Calculated properties

Crystal & Symmetry & Method & Density of states at the Fermi energy [per eV per atom] \\
\hline
monoclinic Pb4BaK2 & C2/c & r²SCAN & 0.080 \\
CaLaPd8B2 & P6/mmm & r²SCAN & 0.22 \\
monoclinic InCu2F8 & C2/m & r²SCAN & 0.092 \\
orthorhombic InZn2Au2AgY3 & Amm2 & r²SCAN & 0.62 \\